DFT-LDA gives Cs₄Cu₂PBi [Amm2, orthorhombic] a formation energy of -0.34 eV per atom.
HSE06 hybrid DFT predicts that the Ca-Ir-Al-Cd compound Ca₂Ir₂Al₇Cd [P2/m, monoclinic] has a formation energy of -0.58 eV per atom.
r2SCAN-L predicts that the gold silicide AuSi [P6₃/mmc, hexagonal] has a formation energy of 0.29 eV per atom.
PET-OMat-S (machine-learned potential) gives Al₂NP [Cm, monoclinic] a formation energy of -0.84 eV per atom.
DFT (PBEsol) gives the Pt-Al compound Pt₆Al [R3̄, rhombohedral] a formation energy of -0.23 eV per atom.
RPA@r2SCAN gives the vanadium iridium nitride V₃IrN [Pm3̄m, cubic] (remark: doubtful: it includes the strain energy of another functional's geometry) a formation energy of -0.74 eV per atom.
DFT-LDA predicts that Li2CaAg2As2 [R-3m] (remark: doubtful: it includes the strain energy of another functional's geometry) has a formation energy of -0.64 eV per atom.
vdW-DF2 predicts that Zr₂SSe₃ [P1̄, triclinic] (remark: doubtful: it includes the strain energy of another functional's geometry) has a formation energy of -1.52 eV per atom.
DFT (PBEsol) gives the Ti-Nb-Cu compound Ti₅NbCu₆ [Immm, orthorhombic] a formation energy of -0.05 eV per atom.
SevenNet-0 (machine-learned potential) gives Ag₄Zn₂TiGeTe₈ [C2, monoclinic] a formation energy of -0.28 eV per atom.
r2SCAN+D3(BJ) gives SbNO₂F₆ [Cmmm, orthorhombic] a formation energy of -1.77 eV per atom.
SevenNet-l3i5 (machine-learned potential) gives the scandium lead oxide Sc₃PbO [Pm3̄m, cubic] a formation energy of -1.63 eV per atom.